Simulation summary

crystal & space group & case & theory & hole mass (harmonic mean over directions) [m_e] \\
\hline
C$_4$H$_{11}$NO$_2$ & No. 14 & external pressure of 1.5 GPa & LDA & 1.401 \\